Simulation summary

We ran r2SCAN on HSE06 geometries on the W-La pair (W_Hf–La_Zr) in ordered Hf0.5Zr0.5O2 (space group Pc) (polar orthorhombic phase, Hf and Zr in alternate (001) planes, charge -2, spin 3/2, about C1 symmetry, nucleus: O with 2 Zr at 2.01 to 2.14 Å and 1 W at 2.06 Å, 2.06 Å from the atom with the most spin) and found that its spin density integrated over the atom's Voronoi cell is 0.112 electrons. When the reaction Mo((CH3)3CN)2(N(CH3)2)2* → Mo((CH3)3CN)(N(CH3)2)2* + (CH3)3CN* on Si-terminated tetragonal MoSi2(112) precovered with 19.4 Mo per nm² (lateral cell area: 1.65 nm²) is calculated with harmonic transition-state theory on rev-vdW-DF2 (remark: this method missed its lab check on clean surfaces' barriers; an adsorbed state may be short-lived; only an estimate, as no saddle converged; may be too fast, as any rise to the separated fragments isn't counted), the lg(k_fwd/s⁻¹) at 200 °C is 10.6, the lg(k_fwd/s⁻¹) at 300 °C is 11.3 and the lg(k_fwd/s⁻¹) at 400 °C is 11.8. When the elementary step *CH3CH2I → *C2H5 + *I on Rh(111) in the presence of 1.9 adsorbed MeCp per nm² (lateral cell area: 1.57 nm²) is calculated with harmonic transition-state theory on RPBE//rev-vdW-DF2, the 300 °C reverse rate constant per site at unit coverages, log10(k/s⁻¹) is -2.0. When a Ga atom (neighbours O at 1.78, 1.83, 1.84 and 1.96 Å; nearest metal Ga at 2.79 Å; 3.25 Å from the defect) at an O vacancy (charge +2; the missing O was bonded to 3 Ga; nearest metals Ga at 1.9 Å, Ga at 2.1 Å, Ga at 2.4 Å, Ga at 3.3 Å and Ga at 3.3 Å) in amorphous oxide with a metal composition of In:Ga:Zn = 1:3:2 is calculated with r2SCAN meta-GGA (remark: not checked against measurements; a learned potential made the glass; includes a lasting rearrangement of the glass; without the cell's charged background, about 0.2 eV higher per unit of positive charge; with the core hole its sign may differ), the initial-state Ga 1s core-level binding energy shift relative to the Ga average in the defect-free film is 0.57 eV and the initial-state Ga 1s core-level binding energy shift relative to the same atom in the defect-free structure is 0.59 eV. When the band of the symmetric C-H stretch of CH3 bonded to Al and Ru (one mode per cell) at the reacting site after the step AlMe3 → AlMe2* + Me* on pristine Ru(0001) slab (A_cell = 1.0 nm²) is calculated with r2SCAN+rVV10 (remark: not checked against measurements; the product may have lower forms), the out-of-plane IR intensity per cell is 0.1 km/mol. We ran r2SCAN meta-GGA on a Cr dopant on a Ce site in cubic CeO2 (remark: this charge state isn't settled) and found that its Bader charge of the Cr atom in charge state -2 is 1.91 e. When the reaction Ca* + TiF4(g) → [1 Ti in Ca's place, with 2 F adsorbed]* + CaF2(g) at a top Ca atom (originally bonded to 5 O) on bare CaO(100) (1.37 nm² cell) is calculated with HSE06-D3(BJ)//r2SCAN+rVV10 (remark: not checked against measurements), the ΔE of the conversion reaction is -0.17 eV. We ran G0W0@r2SCAN + r2SCAN+rVV10 relaxation energies on an Ir dopant on an Al site in ordered AlSb0.75As0.25 (space group P-43m) (alloy with an ordered atomic arrangement) (remark: spin-orbit coupling matters here, and is left out; less sure for a partly filled d or f shell; a lower state may be missing; not converged with the cell's size; not checked against measurements) and found that its E(+/0) - E_VBM is 0.53 eV and its E(0/−) - E_VBM is 1.25 eV. We ran r2SCAN+rVV10 on r2SCAN geometries on the recoil ejection of HfF5 from the surface of rearranged form of amorphous HfO2 with F, then modified (added HF: 6.7 per nm²) (whole-group outward normal kick of HfF5 (shared ligands counted), surface bonds 2 Hf-F + 3 F-Hf, Hf depth 1.62 Å below the highest atom, 1.19 nm² cell at 0 K) (remark: not checked against measurements; a learned potential made the glass) and found that its single-point removal energy of neutral HfF5 with no geometry optimization is 13.19 eV. When β-Ga2O3 (C2/m) with substitutional Ta_Ga at a concentration of 3.2×10²¹ cm⁻³ (8.33% of Ga sites) (neutral dopant in a periodic supercell, site coordinated by 6 O, undoped r2SCAN lattice parameters, C_s site symmetry, without SOC) is calculated with HSE06 on r2SCAN geometries (remark: this method missed its lab check; dopant states pin the Fermi level, so the carrier count is an estimate), the m_opt,a of the pristine host under rigid-band electron doping to the same carrier concentration is 0.517 m_e, the optical effective mass along b of the undoped host in the rigid-band approximation at the same electron concentration is 0.490 m_e and the m_opt along c* of the pristine host under rigid-band electron doping to the same carrier concentration is 0.490 m_e. When an F atom (bonded to Ta; F-Ta 1.88 Å; one of 3 alike) of intact adsorbed TaF5 on clean Si(100)-p(2×2) with buckled dimers (θ = 0.85 nm⁻²) is calculated with r2SCAN ΔSCF on r2SCAN+rVV10 geometries (remark: not checked against measurements; partly dissociated, with a bond stretched by over 18%; less sure, as electrons probably drifted into a level that the hole pulls down), the F 1s core-level shift vs. the mean of the 5 F atoms bonded to Ta in gas-phase TaF5 is -2.53 eV and the final-state (screening) contribution to the F 1s binding-energy shift relative to F bonded to Ta in gaseous TaF5, averaged over 5 such atoms is -2.18 eV. We ran r2SCAN ΔSCF on r2SCAN+rVV10 geometries on an N atom (in H3N2; bonded to H and N, and to In of the surface) of the adsorbed product of the step N2H4 → NHNH2* + H* (N2H4 dissociates at a bond to H) on pristine InP(110) (θ = 0.68 nm⁻²) (remark: its lab check passed, but had no case like this; the product may have lower forms) and found that its binding energy E_b of the nitrogen 1s level with respect to the vacuum level of the surface without adsorbates (calibrated to one measured line) is 402.66 eV.